Calculated properties

Task: estimate the rev-vdW-DF2 result for the reaction Ta(N(CH3)2)5* + H* → Ta(N(CH3)2)4* + HN(CH3)2* on Al-terminated Al3Ta(110) (remark: the saddle is only one stage's, and another may be higher; DFT didn't follow the whole path).
Answer: Ta-N distance in the transition state (breaking bond) 2.17 Å, N-H distance in the transition state (forming bond) 1.47 Å, magnitude of the transition state's imaginary frequency (rigid slab) 1148 cm-1, net Bader charge on the adsorbate in the transition state -0.14 e and zero-point correction to the forward barrier 0.02 eV

Task: estimate the rev-vdW-DF2 result for the reaction Ta(NH2)Cp(CO)* → TaCp(CO)* + NH2* on N-terminated ε-TaN(10-11).
Answer: Ta-N distance in the transition state (breaking bond) 2.86 Å, magnitude of the transition state's imaginary frequency (rigid slab) 135 cm-1, net Bader charge on the adsorbate in the transition state -0.64 e and zero-point correction to the forward barrier -0.06 eV

Task: estimate the rev-vdW-DF2 result for the reaction Ta((CH3)3CN)(N(CH3)2)* → Ta((CH3)3CN)* + N(CH3)2* on Si-terminated TaSi2(10-12) (remark: the barrier may be too low, as DFT didn't follow the whole path).
Answer: Ta-N distance in the transition state (breaking bond) 4.07 Å, magnitude of the transition state's imaginary frequency (rigid slab) 57 cm-1, net Bader charge on the adsorbate in the transition state -1.02 e and zero-point correction to the forward barrier -0.02 eV